Calculated properties

1. Cu3TiBr2F6 in C2/m: r2SCAN+U formation energy -2.0 eV per atom
2. triclinic C28H24O4S4 in No. 2: r2SCAN+rVV10 formation energy -0.1 eV per atom
3. orthorhombic BiBa2GeS5 in No. 36: r2SCAN+rVV10 formation energy -1.4 eV per atom
4. hexagonal Sr-Rh-Al compound Sr3Rh4Al12 in No. 194: DFT (r2SCAN) formation energy -0.7 eV per atom
5. monoclinic silver nickel indium fluoride (Ag2NiInF8) in No. 10: r2SCAN+U formation energy -2.0 eV per atom
6. CsLiTl2Br8 in R32: r2SCAN+rVV10 formation energy -1.0 eV per atom
7. tetragonal Ni5SiSe2 in No. 139: r2SCAN+rVV10 formation energy -0.4 eV per atom
8. monoclinic calcium platinum phosphide (Ca2PtP2) in No. 12: DFT (r2SCAN) formation energy -1.2 eV per atom
9. orthorhombic strontium gold phosphide (Sr6Au2P) in No. 58: DFT (r2SCAN) formation energy -0.7 eV per atom
10. RbCuRu2O8 in R-3: DFT (r2SCAN) formation energy -1.0 eV per atom
11. monoclinic FeNaP2O6F2 in No. 14: r2SCAN+U formation energy -2.5 eV per atom
12. Sr4Ca4Co7FeO24 in Cm: r2SCAN+U formation energy -1.9 eV per atom
13. hexagonal LaSF in No. 194: DFT (r2SCAN) formation energy -3.4 eV per atom
14. monoclinic nickel vanadium telluride (NiV2Te6) in No. 12: r2SCAN+rVV10 formation energy -0.3 eV per atom
15. triclinic C12H24N6O6S4 in No. 2: r2SCAN+rVV10 formation energy -0.4 eV per atom
16. monoclinic gold indium sulfide (AuInS) in No. 14: DFT (r2SCAN) formation energy -0.4 eV per atom
17. monoclinic Mg3Si2As4 in No. 15: DFT (r2SCAN) formation energy -0.4 eV per atom
18. C10H10AgN3O5 in P-1: r2SCAN+rVV10 formation energy -0.2 eV per atom
19. trigonal TiH2P2O6 in No. 147: r2SCAN+U+rVV10 formation energy -2.2 eV per atom
20. RbAuPuS3 in Cmcm: r2SCAN+rVV10 formation energy -1.4 eV per atom
21. monoclinic uranium niobium oxide (UNb2O6) in No. 12: r2SCAN+U formation energy -3.1 eV per atom
22. YCoAl in Pnma: DFT (r2SCAN) formation energy -0.3 eV per atom
23. orthorhombic platinum selenide (PtSe2) in No. 63: DFT (r2SCAN) formation energy -0.3 eV per atom
24. NaV2SbO8 in C2/m: DFT (r2SCAN) formation energy -2.2 eV per atom